Calculated properties

monoclinic Nb1 O4 Y1 [P2/c], neutral antisite Y on the Nb sublattice, 24-site supercell by PBEsol -> largest shift of a host atom 0.346 Å